DFT results

| compound | system | method | remark | XPS chemical shift of Al 2p3/2 from the substrate component [eV] | Al 2p3/2 CLS in the initial-state approximation, relative to the substrate peak [eV] | final-state contribution to the Al 2p3/2 core-level shift relative to the substrate peak [eV] |
|---|---|---|---|---|---|---|
| bare α-Al2O3(0001) | surface Al atom (bonded to 3 O, and to Cl of the adsorbate; 0.4 Å above the adsorbate-free surface's top heavy atom; one of 2 alike) beside the adsorbed product of the step HfCl4 → HfCl3* + Cl*, coverage 0.73 per nm² | r2SCAN ΔSCF on r2SCAN+rVV10 geometries | its lab check passed, but had no case like this; the product may have lower forms | 0.02 | -0.23 | 0.25 |